Calculated properties

r²SCAN run on Zn in fcc Ir at the Σ = 11 symmetric tilt boundary, GB plane (113), rotation axis [1-10], Ir-site substitution at the site of greatest compression, GB area per solute 0.86 nm² (remark: this method missed its lab check) finished: segregation energy from a substitutional site in bulk Ir (negative if bound) = -0.03 eV